Computed values

H at an interstitial site neighboring a Ba-for-Hf substitution (Hᵢ–Ba_Hf) in monoclinic HfO₂ [P2₁/c, No. 14] (M_tot = 1 μ_B at q = -2, M_tot = 0 μ_B at q = -3) was studied in HSE06 (remark: one charge is never the lowest (negative U); such energies were too low in their lab check), where its vertical emission energy if radiative (electron capture at charge -2) equals 1.24 eV and its vertical photoionization energy (electron release from charge -3) equals 4.65 eV.
C on a lattice site neighboring C on a lattice site (C_Si–C_Si) in Si (M_tot = 0 μ_B at q = 0, M_tot = 1 μ_B at q = -1) was studied in DD-r2SCAN (remark: the spin is unsure; may be a broken-symmetry spin state; the pair isn't bound at some charges; such values missed their lab check), where its vertical emission energy if radiative (electron capture at charge 0) equals 0.52 eV, its vertical photoionization energy (electron release from charge -1) equals 0.68 eV, its vertical emission energy if radiative (hole capture at charge -1) equals 0.47 eV and its vertical photoionization energy (hole release from charge 0) equals 0.63 eV.